First-principles data

Calculations on Mg4CdTe5 in R3m with hybrid DFT (HSE06) yield a calculated electronic band gap of 2.56 eV.
Calculations on Sc4Sb2O in I4/mmm with DFT-PBE yield a calculated electronic band gap of 0.00 eV.
With DFT (r2SCAN), we obtain for TiZr₂O₃ in P6̄, #174 a calculated electronic band gap of 0.00 eV.
With DD-r2SCANH with spin-orbit coupling, we obtain for LiLuO2 in I41/amd a calculated electronic band gap of 7.18 eV.
With hybrid DFT (HSE06), we obtain for elpasolite LaNaCs₂Br₆ in Fm3̄m, #225 a calculated electronic band gap of 5.51 eV.
Calculations on SnLiF₃ in R3̄, #148 with HSE06+D3 yield a calculated electronic band gap of 4.95 eV.
With DFT (r2SCAN), we obtain for Mn₃Na₂RbP₃ in P4/nmm, #129 a calculated electronic band gap of 0.00 eV.
With HSE06+D3, we obtain for TlSbO₂ in Imma, #74 a calculated electronic band gap of 1.44 eV.